{"compound": "amorphous InGaZnO4 (cooled at 270 K/ps)", "system": "H atom (of a hydroxyl; nearest O at 0.977 and 1.98 Å; its O has Zn at 2.00 Å (which has 4 O), In at 2.16 Å (5 O), In at 2.60 Å (6 O)) at interstitial H (charge +1; as a hydroxyl; nearest metals Zn at 2.3 Å, In at 2.5 Å, Zn at 2.8 Å, In at 2.9 Å and Zn at 3.1 Å)", "method": "r²SCAN", "remark": "such values missed their lab check, which had only other elements; a learned potential made the glass", "C_Q (e²qQ/h) of ²H [MHz]": 0.262, "η (EFG)": 0.06}